Crystal, Symmetry, System, Theory, DOS near EF (about ±0.4 eV) [states/eV per atom]
AlCu, P4/mmm, "neutral Cu-on-Al antisite, 32-atom cell", DFT (PBEsol), 0.271
NbSnS2, P63/mmc, "Al substituting for Sn, 1 in 8", revTPSS, 0.335
Zr6CN3, R3, "neutral nitrogen-site vacancy (site 2 of 3), 30-atom supercell", DFT (PBE), 0.613
Ir7Pt, Cmmm, -, DFT (PBEsol), 1.022
Hf3ZrNb2N6, P3m1, "phosphorus at the nitrogen position (site 2 of 6), 1 out of 18", DFT (PBEsol), 0.358
ZrTiSi2, Pmn2_1, "neutral silicon-site vacancy (next to 2 Si, 3 Ti and 4 Zr), 32-atom supercell", DFT (PBE), 0.504
TiTaSi4, F222, -, DFT (PBE), 0.286
HfZr3CN3, Pmmm, -, r2SCAN meta-GGA, 0.281